Rb$_{4}$ThO$_{4}$ [C2/m, No. 12], (20$\bar{3}$) surface plane by r²SCAN → surface energy 0.2 J/m²
TiTa$_{2}$C$_{3}$ [Immm, No. 71], dilute Si impurity by r²SCAN → heat of solution of Si 2.17 eV, heat of solution of Si at saturation 2.77 eV, change of volume by one atom of Si -2.2 Å³
Nd$_{2}$CuGe$_{3}$ [Fmmm, No. 69], (012) surface plane by r²SCAN → work function 3.8 eV
Ca$_{2}$V$_{3}$O$_{8}$ [C2/m, No. 12], (100) surface plane, against: GaAs by band alignment (HSE06, as a correction to r2SCAN+rVV10) → barrier for electrons from GaAs by HSE06 2.89 eV, barrier for holes from GaAs by HSE06 -1.92 eV, limiting barrier from GaAs by HSE06 -1.92 eV
Al$_{6}$Ge$_{5}$ [R$\bar{3}$c, No. 167] by r2SCAN+rVV10 → density 3.97 g/cm³, energy above competing phases 47 meV/atom, cohesive energy 3.84 eV/atom
NiNb2O6 [Pbcn] by r2SCAN+U (remark: the magnetic order is undecided) → net magnetic moment 0.2 μB per atom
Sc2Fe3Ru [P63/mmc] by r2SCAN+rVV10 → net magnetic moment 1.0 μB per atom
powellite (CaMoO$_{4}$) by r²SCAN → energy of the cheapest swap of two unlike atoms 5.68 eV
Li3AuS2 [Ibam] by r2SCAN+rVV10 → shear modulus 22 GPa, Young's modulus 57 GPa
Pr2CuGe3 [Fmmm] by r2SCAN+rVV10 (remark: 78% if the elements aren't told apart) → share of the equilibrium shape on its main form of face 61 %
AgCuAl$_{2}$S$_{4}$ [I$\bar{4}$2m, No. 121], (103) surface plane by band alignment in G0W0 (on r2SCAN's bands) → ionisation energy by G0W0 6.15 eV, electron affinity by G0W0 3.62 eV
BiCdO$_{3}$ [R3, No. 146] by HSE → calculated least direct gap 2.37 eV
Hf$_{2}$SnC MAX phase, (0001) surface plane by r²SCAN (remark: on the Hf side of (0001), next to Hf) → energy of H2O's fragments side by side in r2SCAN -3.70 eV
Ti$_{2}$CrB$_{6}$ [P6/mmm, No. 191] by r²SCAN → net magnetic moment 0.2 μB per atom
Ca$_{3}$Au$_{2}$Bi$_{2}$ [Immm, No. 71] by HSE06 with spin-orbit coupling → calculated band gap 0.0 eV
MgZn$_{2}$S$_{3}$ [Cmc2$_{1}$, No. 36] by r²SCAN → binding energy of a hydrogen-like donor 59.5 meV, orbital radius of a hydrogen-like donor 15.8 Å, static permittivity that screens a point charge 7.7